According to rigid-ion Morse (force field), a (001)-oriented surface of cassiterite (SnO$_2$) (8.0 Å film) has a surface energy σ of 2.57 J/m2.
According to PBE, the neutral point defect Sn$_\text{Ge}$ (next to 4 Si) in orthorhombic SnSi$_3$Ge$_4$ in Pmm2 (32-atom cell, from the pure elements) has an E$_f$ of 0.34 eV.
Experiment gives bulk Si (BC8, Ia-3) a band gap of 0.03 eV (direct). At the HSE06 level, a (110)-oriented cubic Si surface in Ia$\bar{3}$ (4.7 Å film, hydrogen-capped) shows a calculated minimum direct band gap of 2.917 eV.
At the PBEsol+D3(BJ) level, InGa3Se2S2 in P3m1 (remark: doubtful: it includes the strain energy of another functional's geometry) shows a mixing enthalpy with respect to P$\bar{6}$m2 In$_2$SeS and P$\bar{6}$m2 Ga$_2$SeS of 22.67 meV atom⁻¹.